DFT results

With r²SCAN, we obtain for ordered Hf0.5Zr0.25Ti0.25N (C2/m, monoclinic) a unit-cell parameter a of 10.49 angstrom, a lattice parameter b of 3.174 angstrom, a unit-cell edge length c of 5.496 angstrom, a crystallographic density Dx of 10.17 g/cc, an average nearest-neighbor distance of 2.209 angstrom and a conventional unit cell angle β of 99.96 deg.
Calculations on the (101) surface of AgO (P42/mmc) (8.3 Å film) with PBEsol yield an electron work function of 5.51 eV.
Calculations on YSc2InN4 (I-4m2) with PBE yield an E_f of -1.26 eV per atom.
Calculations on P substituting for S (next to 2 Sn and 1 Ti) in TiSn3S8 (R-3m) (1 in 16) with LDA (remark: doubtful) yield a net μ_spin per cell of 0.002 Bohr magnetons and a largest local magnetic moment (spin contribution) of 0.001 Bohr magnetons.
With PBEsol, we obtain for HgSnN2(11-20) surface (R3m, rhombohedral) (d_slab = 7.1 Å) an average nearest-neighbor distance of 2.050 angstrom, a z_max − z_min of the slab's atomic positions of 6.163 angstrom and a shortest nearest-neighbor distance of 1.975 angstrom.
With PBEsol, we obtain for Ge substituting for Al (next to 6 Al and 6 Zn) in Zn2Al5 (C2/m) (4% Ge) a N(E) within ~0.4 eV of EF of 0.358 states/eV per atom.
With PBE, we obtain for rock-salt VC(001) surface (Fm-3m, cubic) (d_slab = 6.3 Å) a computed electronic band gap of 0.00 eV. In experiments on bulk VC (NaCl type, Fm-3m), the band gap is 0 eV (a metal, no gap).
Calculations on CuAl3(111) surface (Pm-3m, cubic) (d_slab = 6.7 Å) with r2SCAN+rVV10 (remark: doubtful: it includes the strain energy of another functional's geometry) yield a surface energy σ of 0.98 J/m².
With PBEsol, we obtain for TiNiGe2(100) surface (Pmn21, orthorhombic) (d_slab = 5.8 Å) an electron work function of 4.52 eV.
With MACE-MPA-0 (machine-learned potential), we obtain for CaCdZn2O4 (Amm2, orthorhombic) a bulk elastic modulus of 93 GPa.
With MACE-MPA-0+D3(BJ) (machine-learned potential), we obtain for MgSiSb2 (Pna21) a cell volume per atom of 29.9 Å3/atom.
With HSE06+D3(BJ), we obtain for ordered AlP0.2As0.8(100) surface (Imm2, orthorhombic) (d_slab = 8.0 Å) an ionization energy of 5.93 eV.
With PBE, we obtain for AgAl (I41/amd, tetragonal) a N(E) within ~0.2 eV of EF of 0.353 states/eV per atom and a mean carrier speed at the Fermi energy of 10.38 10⁵ m/s.
Calculations on B27 FeB(001) surface (d_slab = 5.9 Å) with PBEsol yield a magnetic moment per atom of 0.87 Bohr magnetons per atom.
With HSE06@PBE, we obtain for ZrAs2S6 (P42/m, tetragonal) a computed electronic band gap of 1.77 eV.
With LDA+SOC, we obtain for a (100) surface slab of NaHS (~11 Å thick, indexed on the ordered crystal's axes, outermost Na replaced by Ag) an ionization energy of 5.87 eV.